We ran HSE on TaRhCuNi3 (R3m) and found that its atomic volume is 12.1 A^3/atom.

We ran HISS on YGe3 (Cmcm) and found that its computed energy gap is 0.00 eV.

We ran PET-OMat-S (machine-learned potential) on Mn2CoIrPt4 (P4/mmm) (2/2 superlattice) (remark: not the ground state) and found that its heat of formation is -0.25 eV atom⁻¹.

We ran MACE-MPA-0 (machine-learned potential) on PdNiSi (P4/nmm) and found that its atomic volume is 12.8 A^3/atom.

When TaNbAs4 (P2/c) (2/2 superlattice) is calculated with r²SCAN, the heat of formation is -0.58 eV atom⁻¹.

We ran r²SCAN+rVV10 on a sheet of TaNbCSe2 (2L, θ = 180°, Se atop Nb) and found that its density of states within about 0.2 eV of the Fermi energy is 0.222 states/eV per atom.

When YSi3 (Cmcm) is calculated with r²SCAN+SOC, the density of states within about 0.4 eV of the Fermi energy is 0.321 states/eV per atom.

We ran r²SCAN on Ti2ZnCdMg4 (P4/mmm) (1/1 superlattice) (remark: not the ground state; doubtful: the cells may be in different spin or electronic states, so their differences needn't come from the stated change) and found that its density of states within about 0.4 eV of the Fermi energy is 0.649 states/eV per atom.